Q: What does DFT (LDA) give for the (100) surface of TiSiO4 (space group Cmmm, #65) (6.3 Å thick film)?
A: The surface energy σ is 0.86 J/m².